DFT results

We ran r²SCAN-D4/SMD//B3LYP-D4 on the reaction of SiF(CH3)2(OSiH3) with H2O in water to give SiF(OH)(CH3)2 and SiH3(OH) (undissociated molecules at 1 mol/L in pure water, no explicit solvent) (remark: checked against only a few measurements) and found that its Gibbs energy of reaction at 25 °C is 4.7 kJ/mol. When the reaction of H2O with Si(OH)(OSiH3)2(NHSiH3) in water to give SiH3(OH) and Si(OH)2(OSiH3)(NHSiH3) (undissociated molecules at 1 mol/L in pure water, no explicit solvent) is calculated with LC-ωPBE-D3(BJ)/SMD//B3LYP-D4 (remark: checked against only a few measurements), the Gibbs energy of reaction at 25 °C is 7.7 kJ/mol. We ran PBE0-D3(BJ)/SMD//B3LYP-D4 on the aqueous reaction NH3 + Ga(OH)2(NHGa(OH)2(H2O))(H2O) → Ga(OH)2(NH2)(H2O) + Ga(OH)2(NH2)(H2O) (undissociated molecules at 1 mol/L in pure water, no explicit solvent) (remark: checked against only a few measurements) and found that its Gibbs energy of reaction at 25 °C is -49.7 kJ/mol. When the aqueous reaction HCl + Ti(OH)3(OTiF(OH)2) → TiFCl(OH)2 + Ti(OH)4 (undissociated molecules at 1 mol/L in pure water, no explicit solvent) is calculated with r²SCAN-D4/SMD//B3LYP-D4 (remark: checked against only a few measurements), the Gibbs energy of reaction at 25 °C is -16.9 kJ/mol. When the reaction CH3COOH + Sn(OH)2(CH3)(OSn(OH)2(CH3)) → Sn(OH)2(CH3)(OC(O)(CH3)) + Sn(OH)3(CH3) in aqueous solution (undissociated molecules at 1 mol/L in pure water, no explicit solvent) is calculated with PBE0-D3(BJ)/SMD//B3LYP-D4 (remark: checked against only a few measurements), the Gibbs energy of reaction at 25 °C is -15.9 kJ/mol. We ran DLPNO-CCSD(T)/CBS//B3LYP-D4 plus ωB97M-V/SMD solvation on the aqueous reaction H11N5Si3 (SMILES N[Si]1(N)N[SiH2]N[SiH2]N1) + H3PO4 → Si(NH2)2(OP(O)(OH)2)(NHSiH2NHSiH2NH2) (undissociated molecules at 1 mol/L in pure water, no explicit solvent) (remark: checked against only a few measurements) and found that its Gibbs energy of reaction at 25 °C is -59.2 kJ/mol. When the reaction of CH3C(O)OOH with SiH4 in water to give CH3COOH and SiH3(OH) (undissociated molecules at 1 mol/L in pure water, no explicit solvent) is calculated with ωB97M-V/SMD//B3LYP-D4 (remark: checked against only a few measurements), the Gibbs energy of reaction at 25 °C is -416.0 kJ/mol and the electronic energy of reaction is -425.0 kJ/mol. We ran PBE0-D3(BJ)/SMD//B3LYP-D4 on the reaction of SiHF(SiH3)2 with H2O in water to give HF and SiH(OH)(SiH3)2 (undissociated molecules at 1 mol/L in pure water, no explicit solvent) (remark: checked against only a few measurements; the continuum hydrates HF too weakly) and found that its Gibbs energy of reaction at 25 °C is 29.0 kJ/mol. We ran PBE0-D3(BJ)/SMD//B3LYP-D4 on the aqueous reaction Si(OH)2(OSiH3)(CH2CH2CH3) + H2O → Si(OH)3(CH2CH2CH3) + SiH3(OH) (undissociated molecules at 1 mol/L in pure water, no explicit solvent) (remark: checked against only a few measurements) and found that its Gibbs energy of reaction at 25 °C is 7.2 kJ/mol. We ran r²SCAN-D4/SMD//B3LYP-D4 on the reaction of H2O with SiF(OH)2(CH2SiH3) in water to give SiH3(CH3) and SiF(OH)3 (undissociated molecules at 1 mol/L in pure water, no explicit solvent) (remark: checked against only a few measurements) and found that its Gibbs energy of reaction at 25 °C is -95.6 kJ/mol. When the reaction of H2O2 with GeH(OH)2(SiH3) in water to give H2O and GeH(OH)2(OSiH3) (undissociated molecules at 1 mol/L in pure water, no explicit solvent) is calculated with ωB97M-V/SMD//B3LYP-D4 (remark: checked against only a few measurements), the Gibbs energy of reaction at 25 °C is -454.6 kJ/mol and the electronic energy of reaction is -469.9 kJ/mol. When the aqueous reaction HF + Si(NH2)2(OSiH3)(NHSiH3) → SiH3(NH2) + SiF(NH2)2(OSiH3) (undissociated molecules at 1 mol/L in pure water, no explicit solvent) is calculated with ωB97M-V/C-PCM//B3LYP-D4 (remark: checked against only a few measurements), the Gibbs energy of reaction at 25 °C is -81.0 kJ/mol. We ran ωB97M-V/SMD//B3LYP-D4 on the aqueous reaction S(O)2(OH)(OOH) + Si(OH)2(SiH3)2 → H2SO4 + Si(OH)2(SiH3)(OSiH3) (undissociated molecules at 1 mol/L in pure water, no explicit solvent) (remark: checked against only a few measurements) and found that its Gibbs energy of reaction at 25 °C is -568.3 kJ/mol and its electronic energy of reaction is -572.9 kJ/mol. We ran LC-ωPBE-D3(BJ)/SMD//B3LYP-D4 on the aqueous reaction CH3C(O)OOH + Si(OH)3(GeH3) → CH3COOH + Si(OH)3(OGeH3) (undissociated molecules at 1 mol/L in pure water, no explicit solvent) (remark: checked against only a few measurements) and found that its Gibbs energy of reaction at 25 °C is -467.8 kJ/mol. We ran LC-ωPBE-D3(BJ)/SMD//B3LYP-D4 on the reaction of SiF3(CH3) with H2O2 in water to give SiF3(OCH3) and H2O (undissociated molecules at 1 mol/L in pure water, no explicit solvent) (remark: checked against only a few measurements) and found that its Gibbs energy of reaction at 25 °C is -305.1 kJ/mol. We ran PBE0-D3(BJ)/SMD//B3LYP-D4 on the aqueous reaction HCl + GeH(OH)(GeH3)2 → H2O + GeHCl(GeH3)2 (undissociated molecules at 1 mol/L in pure water, no explicit solvent) (remark: checked against only a few measurements) and found that its Gibbs energy of reaction at 25 °C is -60.9 kJ/mol. We ran ωB97M-V/SMD//B3LYP-D4 on the reaction of HF with SiH2(GeH3)2 in water to give SiHF(GeH3)2 and H2 (undissociated molecules at 1 mol/L in pure water, no explicit solvent) (remark: checked against only a few measurements; the continuum hydrates HF too weakly) and found that its Gibbs energy of reaction at 25 °C is -76.9 kJ/mol and its electronic energy of reaction is -72.6 kJ/mol. We ran DLPNO-CCSD(T)/CBS//B3LYP-D4 plus ωB97M-V/SMD solvation on the reaction of CH3C(O)OOH with Si(SiH3)(OSiH3)3 in water to give CH3COOH and Si(OSiH3)4 (undissociated molecules at 1 mol/L in pure water, no explicit solvent) (remark: checked against only a few measurements) and found that its Gibbs energy of reaction at 25 °C is -556.5 kJ/mol. When the aqueous reaction Si(OH)2(NH2)2 + H2O → NH3 + Si(OH)3(NH2) (undissociated molecules at 1 mol/L in pure water, no explicit solvent) is calculated with LC-ωPBE-D3(BJ)/SMD//B3LYP-D4 (remark: checked against only a few measurements), the Gibbs energy of reaction at 25 °C is -44.7 kJ/mol. When the reaction of H2O2 with GeH2F(SiH3) in water to give H2O and GeHF(OH)(SiH3) (undissociated molecules at 1 mol/L in pure water, no explicit solvent) is calculated with DLPNO-CCSD(T)/CBS//B3LYP-D4 plus ωB97M-V/SMD solvation (remark: checked against only a few measurements), the Gibbs energy of reaction at 25 °C is -388.0 kJ/mol. We ran DLPNO-CCSD(T)/CBS//B3LYP-D4 plus ωB97M-V/SMD solvation on the reaction of NH3 with Si(OH)(NH2)2(NHSiH3) in water to give SiH3(NH2) and Si(OH)(NH2)3 (undissociated molecules at 1 mol/L in pure water, no explicit solvent) (remark: checked against only a few measurements) and found that its Gibbs energy of reaction at 25 °C is 12.0 kJ/mol. When the reaction of [SiH(OH)(BH3)(SiH3)]⁻ with CH3C(O)OOH in water to give [Si(OH)2(BH3)(SiH3)]⁻ and CH3COOH (undissociated molecules at 1 mol/L in pure water, no explicit solvent) is calculated with ωB97M-V/C-PCM//B3LYP-D4 (remark: checked against only a few measurements), the Gibbs energy of reaction at 25 °C is -430.4 kJ/mol. We ran DLPNO-CCSD(T)/CBS//B3LYP-D4 plus ωB97M-V/SMD solvation on the aqueous reaction H2O2 + H16OSi10 (SMILES O[Si]12[SiH2][SiH]3[SiH2][SiH]([SiH2][SiH]([SiH2]3)[SiH2]1)[SiH2]2) → H2O + H16O2Si10 (SMILES O[Si]12O[SiH2][SiH]3[SiH2][SiH]([SiH2][SiH]([SiH2]3)[SiH2]1)[SiH2]2) (undissociated molecules at 1 mol/L in pure water, no explicit solvent) (remark: checked against only a few measurements) and found that its Gibbs energy of reaction at 25 °C is -504.8 kJ/mol. When the reaction of H2O with GeH2F(SiH3) in water to give H2 and GeHF(OH)(SiH3) (undissociated molecules at 1 mol/L in pure water, no explicit solvent) is calculated with DLPNO-CCSD(T)/CBS//B3LYP-D4 plus ωB97M-V/SMD solvation (remark: checked against only a few measurements), the Gibbs energy of reaction at 25 °C is -17.6 kJ/mol. When the reaction of H2O with AlCl2(AsH2)(H2O) in water to give AsH3 and AlCl2(OH)(H2O) (undissociated molecules at 1 mol/L in pure water, no explicit solvent) is calculated with ωB97M-V/C-PCM//B3LYP-D4 (remark: checked against only a few measurements), the Gibbs energy of reaction at 25 °C is -84.1 kJ/mol. When the reaction of HF with SiH(GeH3)(SiH3)2 in water to give SiHF(SiH3)2 and GeH4 (undissociated molecules at 1 mol/L in pure water, no explicit solvent) is calculated with DLPNO-CCSD(T)/CBS//B3LYP-D4 plus ωB97M-V/SMD solvation (remark: checked against only a few measurements; the continuum hydrates HF too weakly), the Gibbs energy of reaction at 25 °C is -70.7 kJ/mol. When the reaction of Si(NH2)3(NHCH3) with HF in water to give CH3(NH2) and SiF(NH2)3 (undissociated molecules at 1 mol/L in pure water, no explicit solvent) is calculated with PBE0-D3(BJ)/SMD//B3LYP-D4 (remark: checked against only a few measurements; the continuum hydrates HF too weakly), the Gibbs energy of reaction at 25 °C is -98.7 kJ/mol. We ran r²SCAN-D4/SMD//B3LYP-D4 on the reaction of Si(OH)3(OIn(OH)2(H2O)) with HF in water to yield Si(OH)4 and InF(OH)2(H2O) (undissociated molecules at 1 mol/L in pure water, no explicit solvent) (remark: checked against only a few measurements; the continuum hydrates HF too weakly) and found that its Gibbs energy of reaction at 25 °C is -31.3 kJ/mol. We ran LC-ωPBE-D3(BJ)/SMD//B3LYP-D4 on the aqueous reaction SiH2F(GeH3) + H2O → SiHF(OH)(GeH3) + H2 (undissociated molecules at 1 mol/L in pure water, no explicit solvent) (remark: checked against only a few measurements) and found that its Gibbs energy of reaction at 25 °C is -78.0 kJ/mol. When the reaction of H3PO4 with SiH2(SiH3)2 in water to give P(O)(OH)2(OSiH2SiH3) and SiH4 (undissociated molecules at 1 mol/L in pure water, no explicit solvent) is calculated with LC-ωPBE-D3(BJ)/SMD//B3LYP-D4 (remark: checked against only a few measurements), the Gibbs energy of reaction at 25 °C is -59.5 kJ/mol. When the aqueous reaction H3PO4 + In(OH)2(OGa(OH)2(H2O))(H2O) → P(O)(OH)2(OIn(OH)2(H2O)) + Ga(OH)3(H2O) (undissociated molecules at 1 mol/L in pure water, no explicit solvent) is calculated with PBE0-D3(BJ)/SMD//B3LYP-D4 (remark: checked against only a few measurements), the Gibbs energy of reaction at 25 °C is -9.1 kJ/mol. We ran PBE0-D3(BJ)/SMD//B3LYP-D4 on the aqueous reaction H14F2Si10 (SMILES F[Si]1(F)[SiH]2[SiH2][SiH]3[SiH2][SiH]([SiH2]2)[SiH2][SiH]1[SiH2]3) + H2O2 → H14F2OSi10 (SMILES F[Si]1(F)O[SiH]2[SiH2][SiH]3[SiH2][SiH]([SiH2]2)[SiH2][SiH]1[SiH2]3) + H2O (undissociated molecules at 1 mol/L in pure water, no explicit solvent) (remark: checked against only a few measurements) and found that its Gibbs energy of reaction at 25 °C is -493.5 kJ/mol.